{"formula": "BaAg2VSeS3", "sg": "No. 1", "xc": "SevenNet-l3i5 (machine-learned potential)", "remark": "doubtful: the cells may differ in a second way, such as a distortion that only some of them made, so their differences needn't come from the stated change", "atomic volume [A^3/atom]": 26}
{"formula": "Ca2AuGe2", "sg": "C2/m", "case": "(010) surface, 6.6 Å film", "xc": "r²SCAN+SOC", "remark": "doubtful: it includes the strain energy of another functional's geometry", "E_surf [J/m²]": 1.1}
{"formula": "SrLaAsS", "sg": "No. 160", "case": "neutral La monovacancy, simulation box of 28 atoms", "xc": "HSE06 hybrid DFT", "calculated E_LUMO − E_HOMO [eV]": 0.432, "M_tot per cell [μB]": 3, "largest on-site spin moment [μB]": 0.332}
{"formula": "intermetallic Pd3Ni", "sg": "No. 139", "xc": "DFT (PBEsol)", "N(E) within ~0.2 eV of EF [states/eV per atom]": 1.646, "mean magnitude of the group velocity on the Fermi surface [10⁵ m/s]": 2.653, "electron spin polarization in an energy window around EF [%]": -60.95, "GH [GPa]": 67.88, "modulus of elasticity (Hill average) [GPa]": 183.4, "c11 [GPa]": 252.6}